## F_O in amorphous In-Ga-Zn-O (In:Ga:Zn = 1:3:6), O site, d(Ga–O) = 1.82, 1.90 Å and d(Zn–O) = 2.02 Å in the defect-free cell
HSE results
remark: a learned potential made the glass; not checked against measurements; one site in one model
Fermi level, counted upwards from the conduction band minimum, at which the ion takes two electrons and parts into a neutral O vacancy and a distant ion (charge +1): -0.05 eV

## F_O in amorphous In-Ga-Zn-O (In:Ga:Zn = 4:2:3), nearest neighbors of the original O atom: Ga (1.82 Å), Zn (1.97 Å), Zn (2.02 Å), In (2.26 Å)
r²SCAN results
remark: a learned potential made the glass; not checked against measurements; one site in one model
Fermi level, counted upwards from the conduction band minimum, at which the ion takes two electrons and parts into a neutral O vacancy and a distant ion (charge +1): 0.68 eV

## F_O in amorphous In-Ga-Zn-O (In:Ga:Zn = 1:4:1), O site originally coordinated by three Ga atoms at 1.80, 1.81 and 2.03 Å
DD-PBE0 results
remark: a learned potential made the glass; not checked against measurements; one site in one model
Fermi level, counted upwards from the conduction band minimum, at which the ion takes two electrons and parts into a neutral O vacancy and a distant ion (charge +1): -0.60 eV

## F on O's site in amorphous In-Zn oxide (In:Zn = 1:2), at an O site originally bonded to Zn at 1.88 Å, Zn at 1.92 Å, Zn at 1.94 Å, Zn at 2.12 Å
r²SCAN results
remark: a learned potential made the glass; not checked against measurements; one site in one model
Fermi level, counted upwards from the conduction band minimum, at which the ion takes two electrons and parts into a neutral O vacancy and a distant ion (charge +1): 0.84 eV

## Cl_O in amorphous In-Ga-Zn-O (In:Ga:Zn = 2:3:1), O site, d(Ga–O) = 1.84, 1.87 Å and d(In–O) = 2.07 Å in the defect-free cell
HSE06 (relaxed in HSE06) results
remark: a learned potential made the glass; not checked against measurements; one site in one model; includes a lasting rearrangement of the glass; the glass itself moved as HSE06 relaxed it
Fermi level, counted upwards from the conduction band minimum, at which the ion takes two electrons and parts into a neutral O vacancy and a distant ion (charge +1): -0.08 eV

## chlorine substituting for oxygen in amorphous Ga2O3, O site, d(O–Ga) = 1.86, 1.94, 2.05, 2.08 Å in the pristine structure
r²SCAN results
remark: a learned potential made the glass; not checked against measurements; one site in one model; includes a lasting rearrangement of the glass; a lower form of another sort isn't counted
Fermi level, counted upwards from the conduction band minimum, at which the ion takes two electrons and parts into a neutral O vacancy and a distant ion (charge +1): -0.20 eV

## amorphous indium zinc oxide (1:1 In:Zn) with one O replaced by Cl, O site with d(O–Zn) = 1.95 Å and d(O–In) = 2.05, 2.11 Å in the defect-free cell
DD-PBE0 results
remark: a learned potential made the glass; not checked against measurements; one site in one model; includes a lasting rearrangement of the glass
Fermi level, counted upwards from the conduction band minimum, at which the ion takes two electrons and parts into a neutral O vacancy and a distant ion (charge +1): 0.51 eV

## Cl_O in amorphous In-Ga-Zn-O (In:Ga:Zn = 3:1:1), at an O position whose bonds measured 2.00 and 2.06 Å to Zn and 2.12 and 2.21 Å to In before the defect was created
DD-PBE0 results
remark: a learned potential made the glass; not checked against measurements; one site in one model
Fermi level, counted upwards from the conduction band minimum, at which the ion takes two electrons and parts into a neutral O vacancy and a distant ion (charge +1): 0.48 eV

## F on O's site in amorphous In-Ga-Zn oxide (In:Ga:Zn = 2:1:2), mean over sites
HISS results
remark: a learned potential made the glass; not checked against measurements; some of the neutral vacancies are shallow in r2SCAN, and may ionise in a larger cell
Fermi level, counted upwards from the conduction band minimum, at which the ion takes two electrons and parts into a neutral O vacancy and a distant ion (charge +1): 0.50 eV

## F_O in a-InGaZnO4 (cooling rate 270 K/ps), oxygen site, nearest neighbors in the defect-free cell: Ga 1.84 Å, Zn 2.05 Å, In 2.14 Å, Zn 2.18 Å
HISS results
remark: a learned potential made the glass; not checked against measurements; one site in one model
Fermi level, counted upwards from the conduction band minimum, at which the ion takes two electrons and parts into a neutral O vacancy and a distant ion (charge +1): 0.05 eV

## amorphous indium gallium oxide (1:2 In:Ga) with one O replaced by Cl, O site originally coordinated by three Ga atoms at 1.87, 1.88 and 2.04 Å
HISS results
remark: a learned potential made the glass; not checked against measurements; one site in one model
Fermi level, counted upwards from the conduction band minimum, at which the ion takes two electrons and parts into a neutral O vacancy and a distant ion (charge +1): 0.26 eV

## amorphous gallium zinc oxide (2:1 Ga:Zn) with one O replaced by F, O site originally coordinated by three Ga atoms at 1.86, 1.92 and 2.02 Å
DD-PBE0 results
remark: a learned potential made the glass; not checked against measurements; one site in one model
Fermi level, counted upwards from the conduction band minimum, at which the ion takes two electrons and parts into a neutral O vacancy and a distant ion (charge +1): -0.20 eV